Computed values

At the LAK level, MoWTl2O8 in Immm (remark: doubtful: it includes the strain energy of another functional's geometry) shows a formation energy referenced to the Cmmm phases of MoTlO4 and WTlO4 of 17.02 meV atom⁻¹.